Computed values

amorphous InGaZnO₄, O atom (neighbours Ga at 1.82 Å (which has 4 O), Zn at 1.91 Å (4 O), Zn at 2.01 Å (4 O); 3.04 Å from the defect) at an O vacancy holding one H (charge +1; as H on metal; the missing O was bonded to 1 Ga and 3 Zn; nearest metals Zn at 1.8 Å, Zn at 1.9 Å, Zn at 2.6 Å, Ga at 3.0 Å and In at 3.4 Å) by r2SCAN (remark: not checked against measurements; a learned potential made the glass; without the cell's charged background, about 0.2 eV higher per unit of positive charge; with the core hole its sign may differ) → initial-state O 1s core-level shift (CLS) from the mean O binding energy in the defect-free film -0.48 eV, change in the atom's initial-state O 1s binding energy on introducing the defect -0.65 eV